Computed values

Q: What does r2SCAN give for a freestanding 1.75-nm-thick (100)-oriented thin film of cobalt monosilicide [P213] (32 atomic layers, Co/Si termination on both surfaces, each cut 0.87 Å above the next Co/Si layer, ordered H adlayer on the top surface at 5.2 atoms/nm², T = 300 K, transport along the higher-conductance in-plane <100> direction, projected onto atomic spheres) (remark: magnetic here, unlike the bulk, perhaps spuriously; functionals differ widely on its moments)?
A: The ballistic conductance projected onto layer 6 from the top (Si), normalised to the total is 0.3 %, the ballistic conductance projected onto layer 7 from the top (Si), normalised to the total is 0.4 %, the ballistic conductance projected onto layer 8 from the top (Co), normalised to the total is 8.0 %, the ballistic conductance projected onto layer 9 from the top (Co), normalised to the total is 6.3 %, the ballistic conductance projected onto layer 10 from the top (Si), normalised to the total is 0.4 % and the ballistic conductance projected onto layer 11 from the top (Si), normalised to the total is 0.3 %.

Q: What does harmonic transition-state theory on r2SCAN+rVV10//rev-vdW-DF2 give for bond cleavage in MoOCl4* forming MoOCl3* + Cl* on Si-terminated tetragonal MoSi2(112) after preadsorption of 6.5 Cl atoms nm⁻² (surface cell area 1.24 nm²) (remark: the same calculation in rev-vdW-DF2 missed its lab check on clean surfaces' barriers; the saddle has no imaginary mode on a rigid slab; the surface itself rearranges; the layer rearranges into a higher form than its reference, and a lower one may exist; may include a further rebuilding of the surface; any barrier to entering the layer is left out; may be too fast, as any rise to the separated fragments isn't counted)?
A: The base-10 logarithm of the reaction probability per incident gas molecule at 300 °C, if not blocked by the layer is -0.1.

Task: estimate the TASK result for C_i near the SiO2/4H-SiC interface, polar (0001) and (000-1) faces (2.1 Å into the amorphous SiO2 from interface 1, the Si face, (0001), of 4H-SiC against SiO2, bonded to 1 O at charge +2, bonded to 1 H + 1 O + 1 Si at charge -1) (remark: one site in one model; the defect moves or rebonds away from this site; the same calculation in HSE06 missed its lab check).
Answer: defect effective U parameter centered on charge state 0 3.39 eV

Task: estimate the PBEsol on r2SCAN+rVV10 geometries result for a freestanding (0001)-oriented film of wurtzite AlN (P63mc, 7 cation layers thick) (p(2×2), +P face capped with 3 OH⁻ and −P face with 3 H⁺, 1 Sc on Al sites per 33 Å², dopants in the top cation layer of the −P face) (remark: the same calculation in r2SCAN+rVV10 missed its lab check).
Answer: dopant segregation energy referenced to the mid-film site, negative when segregation is favored 0.107 eV per Sc